[harmonic transition-state theory on RPBE//rev-vdW-DF2] the reaction NH3* → NH2* + H* on Ru(0001) precovered with 1.9 (Cp) per nm², 1.59 nm² cell (remark: any barrier to entering the layer is left out): log10 of the reactive sticking coefficient at 300 °C, neglecting site blocking by the layer = -9.7
[harmonic transition-state theory on RPBE//rev-vdW-DF2] bond-breaking step HCOOH* → HCOO* + H* on oxygen-precovered molybdenum (110), 10.7 O nm⁻², surface cell area 1.12 nm² (remark: the layer has a lower arrangement that the search missed; counts from the reactant's rearranged layer; the top may be too high, as its layer is in a higher form than the reactant's; any barrier to entering the layer is left out): log10 of the reactive sticking coefficient at 300 °C, neglecting site blocking by the layer = -11.5
[harmonic transition-state theory on rev-vdW-DF2] bond-breaking step RhCl(PF3)2* → Rh(PF3)2* + Cl* on silicon-precovered rhodium (111), 10.2 Si nm⁻², surface cell area 1.57 nm² (remark: this method missed its lab check on clean surfaces' barriers; no saddle, as the path falls straight to the products; may be too fast, as any rise to the separated fragments isn't counted): log10 of the reaction probability per incident gas molecule at 300 °C = 0.0